{"formula": "inverse Heusler Fe2CoGe", "case": "Mo-for-Ge substitution, 12.5% Mo", "xc": "PBEsol", "DOS near E_F (about ±0.4 eV) [states/eV per atom]": 0.655, "spin polarization near E_F [%]": -6.39, "net spin magnetisation per cell [μB]": 41, "largest single-site spin moment (m_max) [μB]": 2.739}
{"formula": "Sr4Ag", "sg": "R-3m", "case": "Au-for-Ag substitution, 1 in 7", "xc": "PBEsol", "DOS near E_F (about ±0.4 eV) [states/eV per atom]": 0.991}